crystal & symmetry & functional & remark & result & measured \\
\hline
tetragonal MnSr$_2$O$_3$S & P4/nmm & r2SCAN & - & minimum manganese–oxygen bond distance d$_{min}$ 1.88 Å; minimum manganese–sulfur bond distance d$_{min}$ 2.48 Å; minimum strontium–oxygen bond distance d$_{min}$ 2.48 Å & - \\
monoclinic Co$_2$Ta$_2$Ti$_3$ & C2/m & r2SCAN & - & G-modulus 48.1 GPa; Young's modulus E 131 GPa; Poisson's ratio σ 0.37; density 9.65 g/cm3; incompressibility K 163 GPa; A$_U$ 2.2 & - \\
HfZr2In & P4/mmm & r2SCAN & - & calculated fundamental gap including spin–orbit effects 0.00 eV & - \\
triclinic C$_{13}$H$_{10}$ClNO$_3$S & P$\bar{1}$ & r2SCAN+rVV10 & - & elastic stiffness C24 0.6 GPa; elastic stiffness C25 -1.5 GPa; elastic stiffness C26 0.2 GPa; elastic stiffness C34 -3.0 GPa; elastic stiffness C35 -0.1 GPa; elastic stiffness C36 -0.7 GPa & - \\
orthorhombic Sn$_2$RhSr & Cmcm & r2SCAN & - & ρλ product along the least favorable axis 24.4 ×10⁻¹⁶ Ω m² & - \\
tetragonal Ni$_2$YAs$_2$ & P4/nmm & r2SCAN & - & average imaginary part of the interband relative permittivity (800–2500 nm) 36 & - \\
tetragonal Rh$_3$MgSr$_2$As$_4$ & P$\bar{4}$m2 & r2SCAN & - & volume per atom 19.6 Å³ per atom & - \\
monoclinic Al$_2$InCl$_8$ & C2/m & r2SCAN+rVV10 & - & separation of the two highest valence bands in the VBM spin channel 2.16 eV & - \\
tetragonal Cu$_2$RuZr$_3$ & P4/mmm & r2SCAN & - & minimum zirconium–copper bond distance d$_{min}$ 2.79 Å; minimum zirconium–ruthenium bond distance d$_{min}$ 2.82 Å & - \\
triclinic Bi$_7$La$_2$O$_{14}$ & P1 & r2SCAN+rVV10 & - & mean atoms-in-molecules (AIM) charge on La 2.21 e; mean atoms-in-molecules (AIM) charge on Bi 1.87 e; mean atoms-in-molecules (AIM) charge on O -1.25 e & - \\
monoclinic MgAlO$_5$P & P2$_1$/c & r2SCAN & - & G-modulus 52.6 GPa; Young's modulus E 135 GPa; Poisson's ratio σ 0.29; density 2.78 g/cm3; incompressibility K 104 GPa; A$_U$ 0.46 & MgAlO5P (α, monoclinic): density = 2.71 g/cm³ (calculated from X-ray cell) \\
tetragonal ZnPt$_5$Te & P4/mmm & r2SCAN & - & density of states at the Fermi level 0.20 per eV per atom & - \\
tetragonal In$_2$AuAgPd$_2$Zr$_2$ & P$\bar{4}$m2 & r2SCAN & - & plasma frequency ω$_p$ 4.38 eV; RMS Fermi velocity 5.97 ×10⁵ m/s; figure of merit ρ$_{0λ}$ 16.0 ×10⁻¹⁶ Ω m²; min. plasma freq. 4.19 eV; Drude plasma energy (maximum over directions) 4.47 eV; ρ × λ (best axis) 15.3 ×10⁻¹⁶ Ω m² & - \\
cubic palladium difluoride (PdF$_2$) & Pa$\bar{3}$ & r2SCAN & - & electron effective mass 3.00 m_0 & - \\
YAu5 & Cm & r2SCAN & - & volume per atom 19.4 Å³ per atom & - \\
trigonal FeMnKCl$_6$ & P312 & r2SCAN+U+rVV10 & - & convex hull distance ΔE$_{hull}$ 15 meV atom⁻¹; density 2.53 g/cm3 & - \\
orthorhombic antimonic oxide (Sb$_2$O$_5$) & Pbam & r2SCAN & - & m*$_{DOS}$ (electrons) 0.16 m_0; effective density of states in the conduction band at 300 K 1.7e+18 per cm³; energy separation between the two lowest conduction bands 2.95 eV; valence-band hole effective mass 1.4 m_0; hole DOS effective mass 1.7 m_0; effective density of states in the valence band at 300 K 5.6e+19 per cm³ & - \\
BaMg(SeO4)2 & R-3 & r2SCAN shifted to the HSE06 gap & - & threshold energy for direct absorption of 1 per micrometer 6.40 eV; calculated E$_{onset}$ − E$_g$ 0.46 eV; threshold energy for direct absorption of 10 per micrometer 6.82 eV; direct optical absorption coefficient α at λ = 589 nm 0.00 per μm; photovoltaic efficiency limit of a 0.5 μm film from direct optical transitions 0.0 % & - \\
triclinic Zr$_2$AgNaF$_{11}$ & P$\bar{1}$ & r2SCAN & - & elastic stiffness C24 6.6 GPa; elastic stiffness C25 0.2 GPa; elastic stiffness C26 4.6 GPa; elastic stiffness C34 29.1 GPa; elastic stiffness C35 -33.3 GPa; elastic stiffness C36 -6.0 GPa & - \\
trigonal CuNi & P$\bar{3}$m1 & r2SCAN & metallic, and in good metals electrons carry most of the heat & Pugh's ductility index (B/G) 2.75; speed of longitudinal sound waves 5.47 km/s; S-wave velocity V$_S$ 2.71 km/s; average sound speed v$_{avg}$ 3.04 km/s; characteristic Debye temperature Θ 407 K; minimum lattice thermal conductivity 1.2 W m-1 K-1 & - \\
BaLuCo4O7 & Cc & r2SCAN+U & - & m*$_{DOS}$ (electrons) 17 m_0; effective density of states in the conduction band at 300 K 1.8e+21 per cm³; energy offset of the next same-spin conduction band 0.00 eV; valence-band hole effective mass 8.7 m_0; hole DOS effective mass 5.5 m_0; effective density of states in the valence band at 300 K 3.2e+20 per cm³ & - \\
orthorhombic AlY$_2$Ge$_2$ & Immm & r2SCAN & - & orbital-resolved DOS at E$_F$ for Y 4d (eV⁻¹ per Y atom) 0.80; orbital-resolved DOS at E$_F$ for Al 3p (eV⁻¹ per Al atom) 0.17; orbital-resolved DOS at E$_F$ for Ge 4s (eV⁻¹ per Ge atom) 0.024; orbital-resolved DOS at E$_F$ for Ge 4p (eV⁻¹ per Ge atom) 0.22 & - \\
monoclinic C$_4$H$_{12}$Cl$_4$Se$_2$Te & P2$_1$/c & r2SCAN+rVV10 & - & electron m* (∥ b) 0.74 m_0; electron effective mass m* along a direction tilted 16° from the reciprocal axis a* 0.83 m_0; m$_e$* at 16° from c 28 m_0 & - \\
KUNbO6 & Pnma & r2SCAN & - & electron m* (∥ b) 7.4 m_0 & - \\